ordered In0.75Ga0.25P (R3m, No. 160), selenium substitutional on phosphorus (site 4 of 8), 1/24 substitution; DFT-LDA; computed energy separation between the highest filled and lowest empty states 0.000 eV
orthorhombic strontium zirconium trioxide (Pnma, No. 62), silver substitutional on zirconium, 1/8 substitution; HSE06 hybrid DFT; computed energy separation between the highest filled and lowest empty states 0.000 eV
Ga7P3AsSb3 (P1); DFT (PBEsol) (remark: doubtful: it relaxed to a cell whose proportions differ from the given one's by over 8%); computed energy separation between the highest filled and lowest empty states 0.000 eV
ditantalum pentoxide (Ta2O5) (Pmmn, No. 59), manganese substitutional on tantalum, dopant: Mn, 25%; AM05; computed energy separation between the highest filled and lowest empty states 0.000 eV
Zr3S4Se2 (P-3m1), neutral S vacancy (site 1 of 2), 36-atom cell; rVV10 (remark: doubtful: the moment doesn't fit the electron count, so bands are partly filled on this k-mesh); computed energy separation between the highest filled and lowest empty states 0.000 eV
SrGe2I6, neutral germanium antisite on the iodine site (next to 1 Ge and 2 Sr) in a sheet, 27-atom supercell; HSE12s; computed energy separation between the highest filled and lowest empty states 1.357 eV; total spin moment ms of the cell 3 Bohr magnetons; highest spin magnetic moment among all atomic sites 0.883 Bohr magnetons
OsBaTeO6 (P312, No. 149); HSE06 hybrid DFT; computed energy separation between the highest filled and lowest empty states 1.461 eV; highest spin magnetic moment among all atomic sites 1.581 Bohr magnetons
KRuTeO6 (P312), neutral Ru interstitial, 27-atom cell; HSE06 hybrid DFT (remark: not the ground state); computed energy separation between the highest filled and lowest empty states 1.107 eV; total spin moment ms of the cell 7 Bohr magnetons; highest spin magnetic moment among all atomic sites 1.533 Bohr magnetons
potassium pentavanadate (K3V5O14) (P31m, No. 157), nitrogen substitutional on oxygen (site 1 of 4), 1/28 substitution; r2SCAN0; computed energy separation between the highest filled and lowest empty states 2.371 eV; total spin moment ms of the cell 1 Bohr magnetons; highest spin magnetic moment among all atomic sites 0.710 Bohr magnetons
Bi2SbSe3 (P-3m1, No. 164), neutral bismuth vacancy defect (site 1 of 2), 36-atom supercell; DFT-LDA; computed energy separation between the highest filled and lowest empty states 0.000 eV
Al2Ta3C (P4132, No. 213), phosphorus substitutional on carbon, 1/4 substitution; vdW-DF-cx; computed energy separation between the highest filled and lowest empty states 0.000 eV
Ca3AsP2 (P-62m, No. 189), neutral calcium antisite on the arsenic site, 36-atom supercell; DFT (PBEsol) (remark: doubtful: the cell isn't fully relaxed); computed energy separation between the highest filled and lowest empty states 0.000 eV
AlIn2PSb2 (P3m1, No. 156), gallium substitutional on indium (site 3 of 4), 1/16 substitution; r2SCAN meta-GGA; computed energy separation between the highest filled and lowest empty states 0.000 eV
Nb6Ta2AsP7 (Pm, No. 6), neutral niobium vacancy defect (site 6 of 6), 32-atom supercell; r2SCAN meta-GGA; computed energy separation between the highest filled and lowest empty states 0.000 eV
CuPN2 (I-42d), Se substituting for N, 1 in 20; WC; computed energy separation between the highest filled and lowest empty states 0.000 eV
WMn2Si (P4/mmm), Ge substituting for Si, 1 in 8; MS-B86bl (remark: doubtful: the moment doesn't fit the electron count, so bands are partly filled on this k-mesh); computed energy separation between the highest filled and lowest empty states 0.000 eV